Computed values

formula	space group	system	method	remark	result
wurtzite GaN	P63mc	In on Ga's site next to a vacancy of N, charge 0, spin 1/2, about Cs symmetry, nucleus: N with 4 Ga at 1.94 to 1.95 Å, 5.05 Å from the atom with the most spin, mean of 2 alike	DD-PBE0 on HSE06 geometries	-	isotropic part of the nitrogen-14 hyperfine tensor 21.1 MHz; dipolar hyperfine coupling T of ¹⁴N (A∥ = A_iso + 2T) 1.87 MHz; ¹⁴N NQCC 0.19 MHz; site spin magnetisation (Voronoi-cell integration) 0.043 electrons
the reaction 5 Ti(CH3)Cl3(g) + 21 SiH3Cl(g) → Ti5Si3(s) + 18 SiH2Cl2(g) + 11 H2(g) + 5 CH4(g)	-	-	r2SCAN+rVV10//rev-vdW-DF2	this method missed its lab check, putting depositions too far uphill	ΔEel for the reaction -4.77 eV; reaction free energy at 200 °C with each gas at 1 bar -7.67 eV; reaction free energy at 300 °C with each gas at 1 bar -8.31 eV; reaction free energy at 400 °C with each gas at 1 bar -8.95 eV